First-principles data

a freestanding (001)-oriented antipolar Pbca HfO2 thin film with a thickness of 6 cation layers (2 O replaced with 2 NH per face per 52 Å² surface unit cell, indices based on a 10.0 × 5.2 × 5.0 Å unit cell) was studied in r2SCAN+rVV10 (remark: not checked against measurements), where its ⟨M–O⟩ bond length of 3-coordinated surface O atoms equals 2.10 Å, its Bader partial charge averaged over surface oxygen atoms bridging 3 cations equals -1.30 e, its ⟨M–O⟩ bond length of 4-coordinated surface O atoms equals 2.16 Å and its Bader partial charge averaged over surface oxygen atoms bridging 4 cations equals -1.33 e.
Within r2SCAN+rVV10, a vacuum-separated ZrO2 (101) slab containing 8 cation planes and constructed from the non-centrosymmetric orthorhombic structure (space group Pca2_1) (polar axis along c, each face with 3 extra O in peroxide form per 37 Å² surface cell) (remark: not checked against measurements) is found to have an average M–O_3c bond length on the positive polar face of 2.09 Å, an average Bader charge of 3-fold coordinated O on the positive polar surface of -1.29 e, a mean bond length of peroxide O bound to 2 cations (at the polarization's positive face) of 2.24 Å and a mean Bader charge of peroxide O bound to 2 cations (at the polarization's positive face) of -0.68 e.
a vacuum-separated Hf0.5Zr0.5O2 (100) slab containing 6 cation planes and constructed from the non-centrosymmetric orthorhombic structure (space group Pca2_1) (slab with 2 additional O per side in a 26 Å² cell forming surface peroxide, c as the polar axis, Hf planes alternating with Zr planes) was studied in r2SCAN+rVV10 (remark: not checked against measurements), where its average M–O_3c bond length on the positive polar face equals 2.09 Å, its average Bader charge of 3-fold coordinated O on the positive polar surface equals -1.31 e, its average M–O_4c bond length on the positive polar face equals 2.23 Å, its average Bader charge of 4-fold coordinated O on the positive polar surface equals -1.35 e, its mean bond length of peroxide O bound to 1 cation (at the polarization's positive face) equals 2.01 Å and its mean Bader charge of peroxide O bound to 1 cation (at the polarization's positive face) equals -0.48 e.